Crystal & Space group & Case & Method & Remark & Result \\
\hline
HfZrMo$_4$O$_{16}$ & C2, No. 5 & - & PBEsol & doubtful & directionally averaged hole effective mass (harmonic mean) 2.040 m_0 \\
Ca2Ti2SnO8 & C2/m & +3% uniaxial strain along [001], other dimensions held & r²SCAN+D3(BJ)-ATM & - & directionally averaged hole effective mass (harmonic mean) 2.607 m_0; energy relative to the unstrained structure 9.353 meV per atom; uniaxial normal stress (compression negative) 7.667 GPa \\
Tl$_2$SiS$_3$ & C2/m, No. 12 & - & r²SCAN & - & directionally averaged hole effective mass (harmonic mean) 0.668 m_0 \\
Ga2SeS & Cm & - & r²SCAN+D3(BJ) & - & directionally averaged hole effective mass (harmonic mean) 0.362 m_0; isotropic shear modulus μ (Hill approximation) 16.96 GPa; Young's modulus (Voigt–Reuss–Hill average) 42.04 GPa; ν (Hill average) 0.239; longitudinal wave velocity of the polycrystalline aggregate 3.326 km/s \\
C2H6N4Se2 & P21/c & - & rVV10 & - & directionally averaged hole effective mass (harmonic mean) 1.284 m_0 \\
SrZrTeO$_6$ & P312, No. 149 & at 6 GPa & LDA & doubtful & directionally averaged hole effective mass (harmonic mean) 5.477 m_0 \\
ordered Si$_{1.5}$Ge$_{0.5}$C & Cmc2$_1$, No. 36 & - & LDA & - & directionally averaged hole effective mass (harmonic mean) 0.591 m_0 \\
BaB2O3F2 & P31m & - & SCAN+rVV10 & doubtful & directionally averaged hole effective mass (harmonic mean) 1.835 m_0 \\
COS & R3m & at 4.5 GPa & rVV10 & - & directionally averaged hole effective mass (harmonic mean) 2.497 m_0 \\
KCaSbCl$_6$ & P312, No. 149 & - & MS2 & doubtful & directionally averaged hole effective mass (harmonic mean) 6.688 m_0 \\
Cs$_4$RbAuO$_2$Te & P4/mmm, No. 123 & on the lattice of Cs4RbAuO2Se & PBEsol & doubtful & directionally averaged hole effective mass (harmonic mean) 1.554 m_0 \\
C6H3F3 & C2/c & - & r²SCAN+D3(BJ) & doubtful & directionally averaged hole effective mass (harmonic mean) 6.889 m_0 \\
Li$_2$MgCdSb$_2$ & P$\bar{4}$m2, No. 115 & on the lattice of Li2MgCdBi2 & PBEsol & - & directionally averaged hole effective mass (harmonic mean) 0.137 m_0; isotropic shear modulus μ (Hill approximation) 22.96 GPa; Young's modulus (Voigt–Reuss–Hill average) 54.67 GPa; stiffness matrix element C11 62.46 GPa; stiffness matrix element C12 9.85 GPa \\
LaGdH$_2$I$_4$ & C2/m, No. 12 & - & HSE06+D3(BJ) & - & directionally averaged hole effective mass (harmonic mean) 1.163 m_0; largest on-site spin moment 6.973 Bohr magnetons \\
CsCdIrCl$_6$ & P312, No. 149 & - & r²SCAN & doubtful & directionally averaged hole effective mass (harmonic mean) 3.159 m_0 \\
hexagonal La2O3 & P-3m1 & +2.4% shear strain between [0001] and [1-100] & r²SCAN & doubtful & directionally averaged hole effective mass (harmonic mean) 1.644 m_0 \\
W$_3$MoSe$_4$Te$_4$ & Cm, No. 8 & +1% uniaxial strain along [100] & r²SCAN+D3(BJ) & doubtful & directionally averaged hole effective mass (harmonic mean) 1.202 m_0 \\
Cs2NaScCl6 double perovskite & Fm-3m & on the lattice of Cs2NaTbCl6 & PBEsol+SOC & doubtful & directionally averaged hole effective mass (harmonic mean) 1.922 m_0 \\
AsSeF & P2$_1$, No. 4 & - & r²SCAN+D3(BJ) & - & directionally averaged hole effective mass (harmonic mean) 0.914 m_0; isotropic shear modulus μ (Hill approximation) 12.89 GPa; Young's modulus (Voigt–Reuss–Hill average) 30.93 GPa; ν (Hill average) 0.200 \\
CaV$_2$O$_6$ & C2/m, No. 12 & - & MS0 & doubtful & directionally averaged hole effective mass (harmonic mean) 3.419 m_0 \\
SnSeO & P3$_1$, No. 144 & +1% biaxial strain in the (0001) plane & LDA & - & directionally averaged hole effective mass (harmonic mean) 1.269 m_0 \\
C12H6N2O2S2 & P21/c & at 2 GPa & HSE06+D3(BJ) & doubtful & directionally averaged hole effective mass (harmonic mean) 4.777 m_0 \\
SrPtO3 & P6322 & - & PBEsol & - & directionally averaged hole effective mass (harmonic mean) 2.106 m_0; isotropic shear modulus μ (Hill approximation) 42.29 GPa; Young's modulus (Voigt–Reuss–Hill average) 111.0 GPa; stiffness matrix element C11 121.3 GPa; stiffness matrix element C12 68.35 GPa \\
RbAuTeSe$_2$ & C2/c, No. 15 & - & OFR2 & - & directionally averaged hole effective mass (harmonic mean) 0.592 m_0 \\
MgGe$_2$Sn$_2$O$_5$ & Cm, No. 8 & - & HISS & doubtful: the cell's symmetry or starting geometry may have kept it from a lower structure & directionally averaged hole effective mass (harmonic mean) 1.414 m_0 \\
In2ScAlO6 & C2/m & - & SCAN & - & directionally averaged hole effective mass (harmonic mean) 1.352 m_0 \\
kyanite (Al$_2$SiO$_5$) & - & +3% uniaxial strain along [010], other dimensions held & r²SCAN & - & directionally averaged hole effective mass (harmonic mean) 2.894 m_0; uniaxial normal stress (compression negative) 10.77 GPa \\
Al$_3$Cu$_3$SeS$_5$ & P31m, No. 157 & - & r²SCAN & doubtful & directionally averaged hole effective mass (harmonic mean) 1.218 m_0 \\
C$_4$H$_6$N$_2$O$_4$ & P$\bar{1}$, No. 2 & at 1 GPa & TASK & doubtful & directionally averaged hole effective mass (harmonic mean) 3.275 m_0 \\
CH4As2O & P-421m & at 3 GPa & r²SCAN+D3(BJ) & - & directionally averaged hole effective mass (harmonic mean) 1.282 m_0 \\
CsICl$_6$ & R$\bar{3}$, No. 148 & - & MS1 & - & directionally averaged hole effective mass (harmonic mean) 2.201 m_0 \\
ZnHgS2 & P3m1 & at 2 GPa & r²SCAN & - & directionally averaged hole effective mass (harmonic mean) 0.311 m_0 \\